r2SCAN run on CsRb(BF4)2 in R-3m finished: VB1–VB2 splitting = 0.00 eV